- TiSbSe4, neutral vacancy on the Se sublattice (next to 2 Sb and 1 Ti) in a sheet, cell size N_atoms = 36: r²SCAN average DOS within approximately ±0.4 eV of the Fermi level 0.226 states/eV per atom
- Sc4RhNi2Zn (R-3m), Ga substitutional on Zn, on 1 of 4 sublattice sites: r²SCAN average DOS within approximately ±0.4 eV of the Fermi level 0.609 states/eV per atom
- Ta2Pt9Al (P4/mmm), neutral C interstitial, 24-atom cell: r²SCAN average DOS within approximately ±0.4 eV of the Fermi level 0.443 states/eV per atom
- Rh2AsBi (P21/c): r2SCAN+SOC average DOS within approximately ±0.4 eV of the Fermi level 0.534 states/eV per atom